Calculated properties

MnAu14Ga (No. 38) by r²SCAN => formation energy -0.05 eV per atom
VWP2 (Pmc21) by r²SCAN => mean Bader charge (V) 1.17 e, mean Bader charge (W) 0.87 e, mean Bader charge (P) -1.02 e